Within r2SCAN, CaF2-type CoSi₂ is found to have a density ρ of 5.09 g/cm^3, an energy relative to the most stable decomposition products of -82 meV/atom, an atomization energy per atom of 5.09 eV per atom and a D(EF) of 0.32 per eV per atom. Experimentally, it has a density of 4.9 g/cm³ (cubic, 298 K) and a cohesive energy of 341.1 kcal/mol (latent heat of sublimation). Within HSE06, Cd₂SnSiP₄ (I-4, #82) is found to have a calculated direct gap Eg^dir of 1.96 eV. Hf2InB (P63/mmc) was studied in r2SCAN, where its shear elastic modulus equals 72 GPa and its Young's modulus equals 177 GPa. spinel ZnIn₂O₄ was studied in evGW0, where its calculated Eg equals 3.5 eV.